α-quartz SiO<sub>2</sub>, Re<sub>Si</sub> center, charge 0, spin 1/2, about C2 symmetry, nucleus: O with 1 Si at 1.62 Å and 1 Re at 1.89 Å, 1.89 Å from the atom with the most spin, mean of 2 alike
functional: HSE06
oxygen-17 hyperfine interaction tensor eigenvalue closest to zero: 7.20 MHz
intermediate-magnitude principal value of the ¹⁷O hyperfine tensor: 12.3 MHz
¹⁷O A-tensor eigenvalue of largest magnitude: -25.0 MHz
core-polarization contribution to the ¹⁷O isotropic hyperfine coupling constant: 6.45 MHz